HSE06 gives Sc₂PdAg in P4/mmm a Debye temperature (elastic) of 294.4 K.